Cu3Se2 (R32), on the lattice of Pd3Se2 by N12 -> mean density of states in a window of roughly ±0.2 eV centred on E_F 0.971 states/eV per atom
Mo3Ag (P2/m) by r2SCAN+SOC -> mean density of states in a window of roughly ±0.2 eV centred on E_F 0.720 states/eV per atom, average v_F 4.054 10⁵ m/s
MnP (Cmcm) by r²SCAN -> mean density of states in a window of roughly ±0.2 eV centred on E_F 0.665 states/eV per atom, average v_F 1.986 10⁵ m/s
Cu3Au-type HfPt3 by r²SCAN -> mean density of states in a window of roughly ±0.2 eV centred on E_F 0.054 states/eV per atom
Zr2NbAu (P4/mmm) by WC -> mean density of states in a window of roughly ±0.2 eV centred on E_F 1.038 states/eV per atom
TaIrRhIn (I-4m2) by rSCAN -> mean density of states in a window of roughly ±0.2 eV centred on E_F 0.375 states/eV per atom, average v_F 2.790 10⁵ m/s
AlB2-type VB2 (P6/mmm), +3% shear strain between [0001] and [1-100] by r²SCAN -> mean density of states in a window of roughly ±0.2 eV centred on E_F 0.383 states/eV per atom, average v_F 5.097 10⁵ m/s, E(ε) − E(0) 5.005 meV atom⁻¹, σ_shear 6.984 GPa
Gd2Ni2Sn (Immm) by HSE06 -> mean density of states in a window of roughly ±0.2 eV centred on E_F 0.473 states/eV per atom, spin polarisation in the vicinity of the Fermi level 52.67 %, largest local spin magnetic moment μ_spin 7.181 μ_B
ordered Ba0.5Sr0.5 (Fd-3m) by WC -> mean density of states in a window of roughly ±0.2 eV centred on E_F 1.612 states/eV per atom, average v_F 2.171 10⁵ m/s
MgZrZn (P4/nmm) by LDA -> mean density of states in a window of roughly ±0.2 eV centred on E_F 0.586 states/eV per atom
CaNiSiGe2 (I4mm), on the lattice of CaPtSiGe2 by LDA -> mean density of states in a window of roughly ±0.2 eV centred on E_F 0.393 states/eV per atom
gray tin (tin), strained +4.5% in shear between [110] and [001] by optB88-vdW -> mean density of states in a window of roughly ±0.2 eV centred on E_F 0.095 states/eV per atom, E(ε) − E(0) 5.472 meV atom⁻¹, σ_shear 1.070 GPa